DFT (r2SCAN) gives the (103) surface of YThCo4B4 [P4/mmm] (no spin) a surface energy of 2.21 J/m².

DFT (r2SCAN) predicts that the dirubidium tungstate(111) surface [Pnma] (remark: perhaps lowered by a distortion) has a surface energy of 0.27 J/m².